Formula & Space group & System & Theory & Formation energy in the +1 charge state with the Fermi level at the valence band maximum [eV] & Formation energy in the 0 charge state with the Fermi level at the valence band maximum [eV] & Formation energy in the -1 charge state with the Fermi level at the valence band maximum [eV] \\
\hline
BeCd$_{3}$S$_{4}$ & I$\bar{4}$2m, No. 121 & chlorine-for-sulfur substitution, in the growth that favours it most & r²SCAN with HSE06 band edges & -1.36 & 1.31 & 4.16 \\